- Co3Ti15N11 in No. 123: r²SCAN ratio of the second-largest to the largest principal plasma energy 1, flat-surface solar absorptance 37 %, visible light transmittance of a film 200 nm thick 0.00 %, −ε′/ε″ (555 nm) 0.09, power reflection coefficient at 555 nm 42 %, polarization-dependent reflectance difference (555 nm) 9 points
- Tb5S7 in No. 12: r2SCAN+rVV10 bulk elastic modulus 87 GPa
- (OF2)(PF5) in No. 38: r2SCAN+rVV10 V/N 14.6 Å^3/atom
- MgBeMn2Ga4Mo3O16 in P63mc: HSE E_f -2.09 eV per atom
- hexagonal GeSb4Te7 in No. 164: Meep, on r2SCAN+rVV10 with the gap of HSE06 wire-grid PER at 193 nm 11.1 dB, 193 nm transmittance as a wire-grid polarizer 23 %
- NiNb4Te4 in No. 55: r2SCAN+rVV10 V/N 25.9 Å^3/atom
- γ-MnSe: Boltzmann equation in r2SCAN (remark: without scattering by spins) lattice thermal conductivity anisotropy ratio κ_max/κ_min at 300 K (BTE, r2SCAN) 1.16, r2SCAN BTE phonon thermal conductivity κph in the direction of poorest heat conduction at 300 K 8.87 W/mK, κl,avg at T = 300 K (r²SCAN) 9.3 W/mK
- ZnCoAlO4 in No. 74, temperature: 300: HSE component of the lattice thermal conductivity tensor along c at 300 K (DFT-HSE06, BTE) 41.32 W/mK
- ordered In0.125Ga0.875N in No. 8: HSE06 with spin-orbit coupling, on the junction's k-mesh theoretical band gap of the junction material with spin-orbit coupling 2.69 eV
- Ba3FeMoTcO9 in No. 99, wavelength: 555, thickness: 200: r2SCAN, from the optical spectrum conduction-electron plasma energy 1.77 eV
- delafossite CuAlO2 in No. 166, temperature: 300: Boltzmann equation in r2SCAN+U mean relative phonon linewidth at 300 K (BTE, r2SCAN+U) 1.87 %, wave-like tunneling fraction of the lattice thermal conductivity at 300 K from the Boltzmann transport equation with r2SCAN+U 0.28 %
- ordered Zr0.25Ti0.75N in No. 65, spin-orbit: if heavy: r²SCAN ω_log (r2SCAN, with any SOC correction) 29.8 meV, intrinsic London penetration depth from r²SCAN, with any correction for spin-orbit coupling 37 nm, ξ_clean (r²SCAN, incl. spin-orbit coupling correction, if any) 39 nm, r2SCAN pairing gap variation over the Fermi surface, with spin-orbit correction if any 35 %, r2SCAN λ⟨ω²⟩ with spin-orbit correction where applied 1196 meV²
- RbLi2I2Br in Pnma: r2SCAN+rVV10, at 0 K, by one route Ps 0 μC cm⁻²
- Nb3O7F in No. 59, (2 1 0)-oriented surface: r²SCAN (remark: may be polar) specific surface energy 0.84 J/m²
- Sr3SnSe2S2 in No. 8, start: r²SCAN, carriers: holes: G0W0@r2SCAN mh* (G0W0, lightest direction) 0.15 m0, mh* (G0W0, heaviest direction) 0.42 m0, assured hole DOS mass mdh from single-shot GW 0.20 m0, G₀W₀ valence-band complexity factor 1.0, assured hole complexity factor (G0W0) 1.0
- MgZnTi2O6 in No. 146: r²SCAN E_f -2.95 eV per atom